Calculated properties

When a Mg atom (bonded to 10 C, and to O of the surface) of intact adsorbed MgCp2 on β-Si3N4 (0001) facet functionalized with OH at 6.0/nm² and NH at 6.0/nm² (surface coverage 0.67 nm⁻²) is calculated with r²SCAN ΔSCF on r²SCAN+rVV10 geometries (remark: not checked against measurements; the surface is metastable, as it has a lower form), the Mg 2p3/2 CLS relative to Mg with 10 C neighbors in gaseous Mg(C5H5)2 is -0.25 eV, the initial-state part of the Mg 2p3/2 shift (relative to Mg bonded to 10 C in gaseous MgCp2) is 0.46 eV and the final-state (screening) part of the Mg 2p3/2 shift (relative to Mg bonded to 10 C in gaseous MgCp2) is -0.71 eV.
We ran r²SCAN ΔSCF on r²SCAN+rVV10 geometries on a surface Mg atom (bonded to 4 O, and to 2 F of the adsorbate; level with the adsorbate-free surface's top heavy atom; one of 2 alike) beside reacted hexafluorobutadiene (split into C4F5 (on Mg and O) and F (on Mg)) on MgO(100) (clean surface) (surface coverage 0.71 nm⁻²) (remark: its lab check passed, but had no case like this; other products may be lower) and found that its Mg 2p3/2 binding energy shift relative to the substrate peak is 1.05 eV, its Mg 2p3/2 XPS shift due to initial-state effects, measured from the substrate's own peak is 0.76 eV and its ΔBE_final(Mg 2p3/2) vs. substrate peak is 0.29 eV.